Computed values

With r2SCAN+rVV10, we obtain for NiAu₂Zn (space group No. 123) (remark: doubtful) a DOS near EF (about ±0.4 eV) of 0.416 states/eV per atom. With rev-vdW-DF2, we obtain for a (110) thin film of IrRhZnSn (thickness of about 9 Å, with substitution of the outermost Ir by Pt) a DOS near EF (about ±0.2 eV) of 0.333 states/eV per atom. Calculations on a FeRhPd(110) slab (space group No. 129) (d_slab = 7.6 Å) with HSE12 yield a DOS near EF (about ±0.2 eV) of 0.319 states/eV per atom, a spin polarization ratio near the Fermi energy of -48.17 % and a maximum local spin moment of 3.760 μB. With HSEsol, we obtain for a neutral Pd vacancy (site 1 of 5) in ZrPd14Sn (space group P4/mmm) (32-atom cell) a DOS near EF (about ±0.4 eV) of 0.670 states/eV per atom. Calculations on the point defect I_Se in Fr₃TeSe (space group No. 143) (substituted fraction x = 1/6) with DFT (PBEsol) yield a lattice constant a of 9.825 Å, a c-axis lattice parameter of 5.740 Å, an average distance from the dopant site to its nearest neighbor of 3.113 Å and a ΔV_atom/V_atom of -0.196 %. Calculations on Rh₈CoNi (space group No. 10) with DFT (PBEsol) yield a DOS near EF (about ±0.4 eV) of 1.374 states/eV per atom, a spin polarization ratio near the Fermi energy of -7.77 %, a G_Hill of 160.7 GPa, an isotropic Young's modulus in the Voigt–Reuss–Hill (VRH) scheme of 404.4 GPa, a highest zone-center phonon frequency of the computed cell of 272.8 1/cm and a maximum local spin moment of 1.774 μB. Calculations on a K₂CuNbSe₄(010) slab (space group No. 70) (d_slab = 10.0 Å) with r2SCAN meta-GGA yield an ionization potential (IP) of 4.77 eV. With PET-OMat-S (machine-learned potential), we obtain for V substituting for Mo (next to 1 Mo, 3 Ta and 4 W) in Ta2W3Mo4 (space group P-3m1) (1 in 16) a ΔE_sub of 0.00 eV. With PET-MAD-S 1.6 (machine-learned potential), we obtain for TiIr₂Ga (space group No. 139) a stiffness matrix element C44 of 111.5 GPa, a polycrystalline Poisson's ratio ν (Hill average) of 0.284, a longitudinal sound velocity vl (polycrystalline) of 5.030 km/s, a speed of sound (shear waves, polycrystal) of 2.765 km/s and a Debye temperature ΘD from the average sound velocity of 377.4 K. With r2SCAN+rVV10, we obtain for YNi4Cu8 (space group C2/m) a DOS near EF (about ±0.4 eV) of 0.582 states/eV per atom. Calculations on a neutral O interstitial in BaCa2Zn2Ga2 (space group R-3m) (28-atom cell) with HSE06 hybrid DFT (remark: doubtful: the average over energy may be far from the value at the Fermi level itself, and can even change the other way) yield a DOS near EF (about ±0.4 eV) of 0.384 states/eV per atom. Calculations on the (110) surface of thortveitite-type Ca2As2O7 (space group C2/m) (16.6 Å film) with DFT (PBEsol) (remark: doubtful: the cells may differ in a second way, such as a distortion that only some of them made, so their differences needn't come from the stated change) yield a specific surface energy of 0.51 J m⁻².